With r2SCAN+rVV10, we obtain for a T-phase (P4mm) PbTiO3 (001) layer between two grounded Pt (001) contacts (17 cation planes thick, ending in PbO, fcc Pt strained to fit the film, abrupt single-domain model, with Sr in place of all the outermost cations at its top interface, polarized away from the top interface, planes counted from the interface that the polarization points away from) (remark: not checked against measurements) a cation–anion polar displacement along the film normal in cation plane 13 of 0.41 angstrom, a cation–anion polar displacement along the film normal in cation plane 14 of 0.31 angstrom, a cation–anion polar displacement along the film normal in cation plane 15 of 0.42 angstrom, a cation–anion polar displacement along the film normal in cation plane 16 of 0.31 angstrom and a cation–anion polar displacement along the film normal in cation plane 17 of 0.43 angstrom.

Calculations on a T-phase (P4mm) BaTiO3 (001) layer between two grounded Pt (001) contacts (21 cation planes thick, ending in TiO2, fcc Pt strained to fit the film, abrupt single-domain model, planes counted from the interface that the polarization points away from) with r2SCAN+rVV10 (remark: not checked against measurements) yield a cation–anion polar displacement along the film normal in cation plane 13 of 0.12 angstrom, a cation–anion polar displacement along the film normal in cation plane 14 of 0.10 angstrom, a cation–anion polar displacement along the film normal in cation plane 15 of 0.11 angstrom, a cation–anion polar displacement along the film normal in cation plane 16 of 0.10 angstrom, a cation–anion polar displacement along the film normal in cation plane 17 of 0.11 angstrom and a cation–anion polar displacement along the film normal in cation plane 18 of 0.09 angstrom.

With r2SCAN+rVV10, we obtain for a T-phase (P4mm) BaTiO3 (001) layer between two grounded Cr (001) contacts (16 cation planes thick, ending in TiO2 below and BaO above, bcc Cr strained to fit the film, single domain, polarized away from the top interface, planes counted from the interface that the polarization points away from) (remark: not checked against measurements; an interface reacted) a cation–anion polar displacement along the film normal in cation plane 13 of 0.11 angstrom, a cation–anion polar displacement along the film normal in cation plane 14 of 0.12 angstrom, a cation–anion polar displacement along the film normal in cation plane 15 of 0.10 angstrom and a cation–anion polar displacement along the film normal in cation plane 16 of 0.08 angstrom.

Calculations on a shorted capacitor of tetragonal (P4mm) PbTiO3 (001) between SrO-ended SrRuO3(001) electrodes (17 cation planes thick, ending in TiO2, cubic perovskite SrRuO3 strained to fit the film, abrupt single-domain model, with Zr in place of all the outermost cations at its top interface, polarized away from the top interface, planes counted from the interface that the polarization points away from) with r2SCAN+rVV10 (remark: not checked against measurements) yield a cation–anion polar displacement along the film normal in cation plane 13 of 0.25 angstrom, a cation–anion polar displacement along the film normal in cation plane 14 of 0.31 angstrom, a cation–anion polar displacement along the film normal in cation plane 15 of 0.24 angstrom, a cation–anion polar displacement along the film normal in cation plane 16 of 0.29 angstrom and a cation–anion polar displacement along the film normal in cation plane 17 of 0.19 angstrom.

Calculations on a short-circuited thin-film capacitor of (001)-oriented P4mm BaTiO3 contacted by the SrO planes of two SrRuO3(001) electrodes (17 cation planes thick, ending in TiO2, cubic perovskite SrRuO3 strained to fit the film, abrupt single-domain model, with Al in place of all the outermost cations at its top interface, polarized toward the top interface, reached by spontaneous reversal from the opposite polarity, planes counted from the interface that the polarization points away from) with r2SCAN+rVV10 (remark: not checked against measurements) yield a cation–anion polar displacement along the film normal in cation plane 13 of 0.14 angstrom, a cation–anion polar displacement along the film normal in cation plane 14 of 0.13 angstrom, a cation–anion polar displacement along the film normal in cation plane 15 of 0.15 angstrom, a cation–anion polar displacement along the film normal in cation plane 16 of 0.11 angstrom and a cation–anion polar displacement along the film normal in cation plane 17 of -0.06 angstrom.

Calculations on a shorted capacitor of tetragonal (P4mm) PbTiO3 (001) between Rh-ended RhAl(001) electrodes (17 cation planes thick, ending in TiO2, CsCl-type RhAl strained to fit the film, abrupt single-domain model, planes counted from the interface that the polarization points away from) with r2SCAN+rVV10 (remark: not checked against measurements; the electrode is strained by up to 7.8%) yield a cation–anion polar displacement along the film normal in cation plane 13 of 0.27 angstrom, a cation–anion polar displacement along the film normal in cation plane 14 of 0.35 angstrom, a cation–anion polar displacement along the film normal in cation plane 15 of 0.27 angstrom, a cation–anion polar displacement along the film normal in cation plane 16 of 0.30 angstrom and a cation–anion polar displacement along the film normal in cation plane 17 of 0.25 angstrom.